DFT results

We ran transition-state theory on rev-vdW-DF2//r2SCAN+rVV10 on the reaction [C2H5S]* + HfCp(NMe2)3 → NMe2* + [C2H5S]Hf(C5H5)(NMe2)2 (HfCp(NMe2)3 = (cyclopentadienyl)tris(dimethylamido)hafnium) at a full inhibitor layer of ethanethiol (bound by EtSH → C2H5S* + ½ H2; 6.1 per nm²), less one molecule per cell, on clean (111) surface of copper (1.48 nm² supercell, gas pressure 10 Pa) (remark: not checked against measurements; from a constrained structure, not a true saddle; with estimated vibrations) and found that its log k (base 10, k in s⁻¹) for the surface reaction from the adsorbed state at 250 °C is -13.1.
We ran PBE0-D3(BJ) on gaseous MoH6 and found that its r_min(Mo–H), centre to ligand is 1.627 Å, its d_max(Mo-H), center to ligand is 1.680 Å, its partial charge on the central Mo from IAO population analysis is 0.51 e and its q_Bader(Mo), central atom is 1.36 e.
We ran transition-state theory on rev-vdW-DF2//r2SCAN+rVV10 (no better than guessing on published processes) on the initial uptake of MoCl5 after the inhibitor tris(dimethylamino)(methyl)silane (100 Pa; a full layer wherever it stays) on clean (110) surface of molybdenum in comparison with amorphous SiO₂ bearing 4.1 OH per square nanometer (precursor partial pressure 10 Pa) (remark: this method missed its lab check on sticking probabilities; first steps on ideal surfaces, not a film's selectivity; one patch of a glass that a learned potential made; the limits are for a further step that takes 1 s or no time; the slab has a lower form; this approach missed its lab check on selectivity; uptake on Mo(110) may be too high; uptake on SiO2 is rough) and found that its lower limit of log10 r_uptake(Mo(110)) − log10 r_uptake(SiO₂) at 400 °C is 3.6 and its upper limit of the common logarithm of the uptake rate on Mo(110) divided by that on SiO₂, 400 °C is 4.9.
We ran HSE06 on r2SCAN geometries on an O atom (bonded to 3 In and 1 Zn; 2.29 Å from the defect) at interstitial H (charge +1; as a hydroxyl; nearest metals Zn at 2.3 Å, Zn at 2.5 Å, Zn at 2.5 Å, In at 2.6 Å and Ga at 2.7 Å) in non-crystalline In–Ga–Zn oxide with [In]:[Ga]:[Zn] = 1:1:4 (remark: such values missed their lab check; a learned potential made the glass) and found that its ¹⁷O quadrupole coupling constant (C_Q) is -2.33 MHz.